{"compound": "low-density a-InGaZnO₄ (ρ = 5.53 g/cm³)", "system": "O atom (neighbours Ga at 1.82 Å (which has 3 O), In at 2.18 Å (5 O), In at 2.18 Å (6 O); 3.13 Å from the defect) at an O vacancy (charge +1; the missing O was bonded to 3 In and 1 Ga; nearest metals In at 1.7 Å, Ga at 2.0 Å, In at 2.5 Å, In at 2.5 Å and Zn at 3.3 Å)", "method": "HSE06 on r²SCAN geometries", "remark": "not checked against measurements; a learned potential made the glass; this form is never the stable one in HSE06", "oxygen-17 isotropic hyperfine coupling (HFC) [MHz]": -33.9, "¹⁷O hyperfine tensor eigenvalue closest to zero [MHz]": -22.7, "intermediate-magnitude principal component of the oxygen-17 hyperfine interaction [MHz]": -23.0, "¹⁷O HFC tensor principal value of greatest magnitude [MHz]": -56.0}